crystal, space group, theory, "maximum phonon frequency ω_max at Γ (HSE06, no NAC) [cm-1]"
LiLa2CoO6, R-3, HSE06, 692